r²SCAN+SOC gives lithium at the gallium position in GaHf₅ (space group Cmmm) (1 in 6) a density of states within about 0.4 eV of the Fermi energy of 0.965 states/eV per atom.
r2SCAN gives the (101) surface of ScMo2Al4 (space group I4/mmm) (8.2 Å film) a density of states within about 0.2 eV of the Fermi energy of 0.565 states/eV per atom.
PBEsol predicts that a neutral calcium vacancy defect in CaTiF₆ (calcium hexafluorotitanate) (space group R-3) (32-atom cell) has a total magnetic moment per cell of 2 Bohr magnetons and a maximum spin magnetic moment on a single atom of 0.159 Bohr magnetons.
HSE06 predicts that CuPt₂Ti (space group P4/mmm) has a density of states within about 0.4 eV of the Fermi energy of 0.288 states/eV per atom.
PBEsol predicts that a neutral zirconium-on-tin antisite (site 1 of 4) in Sn₅AlMn₆Zr (space group P-6m2) (39-atom cell) has a mean outward NN displacement Δr around the defect of -0.010 Å and a maximum host-atom displacement of 0.043 Å.
HSE06 predicts that Ni substituting for Nb in B-Nb2O5 (space group C2/c) (1 in 8) has a lattice parameter along the a axis of 12.61 Å, a cell length b of 4.862 Å, a c-axis length of 5.497 Å, an average distance from the dopant site to its 6 nearest neighbors of 1.878 Å and a volume change per atom of -3.144 %.
HSE06+D3 gives an atomically thin sheet of HfLi₂Br₆ (space group P-31m) (1 layer) a calculated Eg of 4.55 eV.
PBEsol predicts that the (110) AgPtY₂ surface (space group P4/mmm) (7.4 Å film) has an E_surf of 1.12 J m⁻².
sX-LDA predicts that the (11-20) B₂PSb surface (space group R3m) (6.9 Å film) has a calculated Eg of 0.83 eV.
HSE06 predicts that gold at the platinum position (4-fold site) in Al₄PdPt₃Ca₂ (space group P-4m2) (1 in 12) (remark: doubtful: it includes the strain energy of another functional's geometry) has a substitutional energy of 1.31 eV.
r2SCAN gives aluminum at the nickel position in ZnNi₄U (space group F-43m) (1 in 16) a density of states within about 0.4 eV of the Fermi energy of 1.223 states/eV per atom.
HSE06@PBE gives the (001) surface of KHgSe (space group C2/m) (7.2 Å film) a calculated Eg^dir of 1.727 eV.
r2SCAN gives a neutral Sn vacancy (site 5 of 6) in Sn3Ge3Si (space group Cm) (42-atom cell) a density of states within about 0.4 eV of the Fermi energy of 0.179 states/eV per atom.
HSE06 gives antimony at the silicon position in Rh₄YSi₂ (space group P4₂/mnm) (1 in 8) a substitutional energy of 1.20 eV.
optB88-vdW predicts that a neutral O vacancy (site 2 of 8) in Mg3Ga2SnO8 (space group Cm) (28-atom cell, from the pure elements) (remark: doubtful: it includes the strain energy of another functional's geometry) has a defect formation enthalpy ΔHf of 4.81 eV.
r2SCAN predicts that the (100) Ga₂Co₅Mn surface (space group I4/mmm) (6.0 Å film) has a magnetic moment per atom of 1.42 μB per atom.
PBEsol+D3 gives Sb substituting for Te in a sheet of Li2TeI6 (1 in 7) a total magnetic moment per cell of 0.998 Bohr magnetons and a maximum spin magnetic moment on a single atom of 0.112 Bohr magnetons.
PBEsol predicts that the (010) Mo₂TiZrC₄ surface (space group C2/m) (6.2 Å film) has a WF of 3.89 eV.
LDA predicts that rock-salt VN (space group Fm-3m) has a density of states within about 0.4 eV of the Fermi energy of 0.890 states/eV per atom.
r²SCAN+D3(BJ)-ATM predicts that a neutral titanium interstitial in cubic rubidium hexafluorotitanate (space group Fm-3m) (36-atom cell) (remark: doubtful: the run may have ended in a false, metastable or unconverged electronic or spin state) has a calculated widest DOS gap near the Fermi level EF of 4.998 eV and a calculated HOMO-LUMO gap of 0.000 eV.
PBEsol gives the (100) PtCaGeSi₂ surface (space group I4mm) (6.4 Å film) a WF of 4.25 eV.
r²SCAN+SOC gives Nb2VW9 (space group Immm) a formation energy of -0.05 eV/atom.
PBEsol gives a neutral silver-on-nickel antisite in GaNi₂AgF₈ (space group Cmmm) (24-atom cell) (remark: doubtful: the moment doesn't fit the electron count, so bands are partly filled on this k-mesh) a total magnetic moment per cell of 5.989 Bohr magnetons and a maximum spin magnetic moment on a single atom of 1.686 Bohr magnetons.
r2SCAN predicts that the (100) Ga₂AuPdCa surface (space group P4/nmm) (8.4 Å film) (remark: doubtful) has a density of states within about 0.2 eV of the Fermi energy of 0.611 states/eV per atom.